Computed values

MgCu2SnSe2S2 in P2 (1 + 1 superlattice) was studied in DFT-r2SCAN, where its formation energy equals -0.67 eV/atom.
Within vdW-DF3-opt1, Sr2Ag2Pd2ZnGe3 in P-4m2 (1 + 1 superlattice) (remark: doubtful: it includes the strain energy of another functional's geometry) is found to have a formation energy of -0.53 eV/atom.
Within DFT-r2SCAN, Cu4Ge2S3Se3 in No. 25 (1/1 SL) is found to have a formation energy of -0.35 eV/atom.
Within DFT-r2SCAN, MnFeNi4Si2 in P4/mmm (remark: doubtful) is found to have a formation energy of -0.37 eV/atom.